* Cr2Fe5 [I4/mmm], (101) surface, 8.4 Å film: r2SCAN meta-GGA (remark: doubtful) density of states within about 0.2 eV of the Fermi level 0.737 states/eV per atom, spin polarisation near the Fermi level -25.03 %, largest spin moment on one atom 3.474 μB
* (11-20)-oriented Sc4InAl surface [#187], thickness t = 4.9 Å: r2SCAN meta-GGA density of states within about 0.2 eV of the Fermi level 1.748 states/eV per atom